Calculated properties

rhombohedral IrO6Sr4 in R-3c, no. 167, Cl on the O site (Cl_O), x_Cl = 4.17% / BLYP / total magnetic moment per cell: 2.999 μB / maximum spin magnetic moment on a single atom: 0.533 μB
KCu2NbSe4 in Pm, Ni substituting for Cu (site 2 of 2), 1 in 8 / DFT (PBEsol) / total magnetic moment per cell: 1 μB / maximum spin magnetic moment on a single atom: 0.535 μB
tetragonal BaLaMgO6Ru in I-4, no. 82, Rb on the Ba site (Rb_Ba), 1/4 substitution / r²SCAN+rVV10 (remark: not the ground state) / total magnetic moment per cell: 11 μB / maximum spin magnetic moment on a single atom: 1.580 μB
2H-tungsten diselenide, Co on the W site (Co_W), 1/8 substitution / rev-vdW-DF2 (remark: doubtful: the moment doesn't fit the electron count, so bands are partly filled on this k-mesh) / total magnetic moment per cell: 1.767 μB / maximum spin magnetic moment on a single atom: 1.211 μB
ferroelectric LiTaO3 in R3c, Ni substituting for Ta, 1 in 8 / r²SCAN+rVV10 / total magnetic moment per cell: 1 μB / maximum spin magnetic moment on a single atom: 0.192 μB
tetragonal CsKS in P4/nmm, no. 129, neutral K monovacancy (V_K), supercell of 24 atoms / DFT (r2SCAN) / total magnetic moment per cell: 1 μB / maximum spin magnetic moment on a single atom: 0.164 μB
rhombohedral As4B5Sb in R3m, no. 160, neutral As monovacancy (V_As) (site 2 of 4), supercell of 30 atoms / mTASK (remark: doubtful: the moment doesn't fit the electron count, so bands are partly filled on this k-mesh) / total magnetic moment per cell: 1.25 μB / maximum spin magnetic moment on a single atom: 0.330 μB
1T-titanium ditelluride, Cr on the Ti site (Cr_Ti), 1/9 substitution / hybrid DFT (HSE06) / total magnetic moment per cell: 2.62 μB / maximum spin magnetic moment on a single atom: 3.184 μB